Computed values

LaScTl2Se4 (P2/m), neutral Se vacancy (next to 1 La, 2 Sc and 3 Tl), 32-atom cell, from the pure elements | r2SCAN+rVV10 | E$_{form}$: 3.89 eV
A15 Nb3Pt (Pm-3n), Zn substituting for Pt, 1 in 8 | DFT-r2SCAN | ΔE$_{sub}$: 1.31 eV
Ga$_{2}$AlPAs$_{2}$ (C2), Vac$_{\mathrm{As}}$ (q = 0) center (site 3 of 4), 48-atom cell | DD-r2SCANH | calculated ε(lowest unoccupied) − ε(highest occupied): 0.849 eV | total spin moment per cell: 1 μB | largest atomic spin magnetic moment: 0.183 μB
Ga$_{2}$Al$_{4}$AsSb$_{5}$ (Pmm2), Ge$_{\mathrm{Ga}}$ center, 1 in 8 | DFT-HSE06 (remark: doubtful: it includes the strain energy of another functional's geometry) | ΔE$_{sub}$: 1.54 eV
Au3CuIn (Pmmn), (001) surface, 15.6 Å film | DFT-r2SCAN | E$_{vac}$ − E$_{F}$: 4.19 eV
Mn$_{3}$TeO$_{8}$ (C2/m) | r2SCAN+rVV10 (remark: not the ground state; doubtful: the cell may not be fully relaxed) | DOS within ~0.4 eV of E$_{F}$: 0.168 states/eV per atom | largest atomic spin magnetic moment: 3.320 μB
B$_{3}$PAsSb(010) slab (Cm), 8.5 Å film | DFT-r2SCAN | ionization potential: 5.45 eV
MgScCu$_{2}$Ga$_{2}$(11$\bar{2}$0) slab (P$\bar{3}$m1), 8.5 Å film | DFT-HSE06 | calculated energy gap: 0.00 eV
Y$_{3}$IrAu$_{2}$In$_{3}$(10$\bar{1}$0) slab (P$\bar{6}$2m), 6.6 Å film | DFT-r2SCAN | avg. NN distance r$_{NN}$: 2.812 angstrom | slab thickness between the outermost nuclei: 4.876 angstrom | shortest nearest-neighbor distance: 2.703 angstrom
Ca$_{2}$Pt$_{2}$SiGe (P2$_{1}$) | DFT-HSE06 | DOS within ~0.4 eV of E$_{F}$: 0.208 states/eV per atom | Hill-averaged shear modulus G$_{H}$: 15.74 GPa | aggregate Young's modulus Y (VRH): 44.46 GPa | ω$_{max}$(Γ) of the simulation cell: 421.7 cm^-1 | mixing energy relative to CaPtSi and CaPtGe in the P213 structure: -3.732 meV per atom | ν (Hill average): 0.412
V$_{2}$OF$_{4}$ (P$\bar{1}$), Sn$_{\mathrm{V}}$ center, 1 in 8 | BEEF-vdW | total spin moment per cell: 13 μB | largest atomic spin magnetic moment: 2.054 μB
BaHfS3 (Cmcm) | HSEsol+SOC | calculated widest DOS gap near the Fermi level E$_{F}$: 1.192 eV | calculated ε(lowest unoccupied) − ε(highest occupied): 1.192 eV